Calculated properties

r2SCAN predicts that Ir diffusion via vacancies in tantalum disilicide (space group No. 180) (on the Ta sublattice, in a pair with one Ta vacancy) has a Bader atomic charge of iridium in the transition-state configuration of -1.23 e, a transition-state iridium magnetic moment of 0.01 Bohr magnetons, a saddle-point relaxation volume of -0.1 Å^3, a nearest iridium-silicon distance at the transition state of 2.54 Å and a nearest iridium-tantalum distance at the transition state of 3.15 Å.
r2SCAN gives Ir(Ta) in N6Ta5 (space group No. 193) (lowest-energy inequivalent site) a q_Bader(Ir) of 1.03 e, a μ(Ir) of 0 Bohr magnetons, a relaxation volume of 0.1 Å^3 and a d_min(Ir-N) of 2.14 Å.
r²SCAN on r²SCAN+rVV10 geometries predicts that a surface Ir atom (bonded to 9 Ir, and to Cl of the adsorbate; 0.1 Å above the adsorbate-free surface's top heavy atom) beside intact adsorbed SiMe2Cl2 on adsorbate-free Ir(111) (coverage = 0.98/nm2) (remark: at best metastable, as a reacted form is lower) has a net Bader charge of the iridium atom in the ground state of 0.02 e and a Q_Bader of Ir (final state, incl. core-hole charge) of -0.13 e.